First-principles data

formula  space group  system  method  result
La₃O₆Sc  Amm2  F substitutional on O (F_{O}) (next to 2 Sc), substitution level 1/18  vdW-DF-cx  net magnetic moment of the simulation cell (spin only) 1 μB; maximum site-projected spin moment 0.210 μB
FeNb₅(100) surface  Cmmm  4.5 Å thick film  PBEsol+DMFT  largest lasting magnetic moment of any d shell in the paramagnetic regime 0.249 μB; largest unscreened (instantaneous) d-shell local moment 1.794 μB; mass enhancement m*/m 1.175